Calculated properties

When the (10-10) face of hexagonal Hf2Zr7 (P-62m) (14.9-Å-thick slab) is calculated with HSE12s, the computed energy band gap is 0.00 eV.